First-principles data

| formula | space group | system | lab value | method | bulk modulus K [GPa] |
|---|---|---|---|---|---|
| Hf6Al2O | P-3m1 | - | - | MACE-MPA-0 (machine-learned potential) | 134 |
| TaPd3Rh5 | Imm2 | - | - | SevenNet-l3i5 (machine-learned potential) | 225 |
| UAgSn | P63/mmc | - | - | GGA-PBEsol | 102 |
| AgIn2AsS2 | I-4m2 | - | - | PET-MAD-S 1.6+D3(BJ) (machine-learned potential) | 57 |
| CaYPd2As2 | P-3m1 | - | - | PET-OMat-S (machine-learned potential) | 78 |
| Ba2PH | P4/nmm | - | - | r²SCAN | 37 |
| CsCuSe | Cmcm | - | - | GGA-PBEsol | 16 |
| Sn3STe2 | C2/m | keeping the Ge3STe2 lattice | - | r²SCAN | 72 |
| Pd8Li | I4/mmm | - | - | GGA-PBEsol | 177 |
| AlAgF6 | R-3 | - | - | SevenNet-0 (machine-learned potential) | 32 |
| LaCo2Zn2 | I4/mmm | - | - | r²SCAN | 104 |
| Mg2Be3SSe4 | R3m | - | - | PET-OMat-S (machine-learned potential) | 59 |
| WRu2Ni | P4/mmm | - | - | MACE-MPA-0 (machine-learned potential) | 317 |
| Ba2GeTe3 | P-3m1 | keeping the Ba2SnTe3 lattice | - | HSE | 28 |
| In3GaAl2Sb6 | Cm | ordered Cm structure with 67% unlike-atom pairs | - | PET-MAD-S 1.6 (machine-learned potential) | 45 |
| Cs2CeI6 | Fm-3m | - | - | PET-OMat-S (machine-learned potential) | 6 |
| Mg4SSe2Te | Ama2 | - | - | N12 | 46 |
| PS3F | Pc | - | - | PET-MAD-S 1.6+D3(BJ) (machine-learned potential) | 11 |
| TiMo7 | Cmmm | - | - | EAM (force field) | 234 |
| TaMnGaC | P-6m2 | - | - | PET-OMat-S (machine-learned potential) | 159 |
| Pt2Cu3 | I4/mmm | - | - | GGA-PBEsol | 212 |
| Sc3Ir2Hg3 | P-62m | keeping the Sc3Ir2Ag3 lattice | - | HSE | 139 |
| Cr3GaC2 | P63/mmc | - | - | PET-OMat-S (machine-learned potential) | 180 |
| cubic potassium tantalate | - | - | bulk modulus 235 GPa (cubic perovskite, adiabatic) | BLYP | 177 |